Computed values

## amorphous indium tin zinc oxide (In:Sn:Zn = 4:1:1 in atomic ratio) with interstitial hydrogen
HISS results
remark: a learned potential made the glass; not checked against measurements
standard deviation across samples of the (+1/-1) charge transition level, using the most stable site for each charge state (hydride only for charge -1): 0.13 eV

## interstitial hydrogen in amorphous indium tin oxide (In:Sn = 9:1)
HISS results
remark: a learned potential made the glass; not checked against measurements; some of its traps are shallow in r2SCAN, and may ionise in a larger cell
standard deviation over samples of the +1/-1 transition level, between each charge's most stable site: 0.07 eV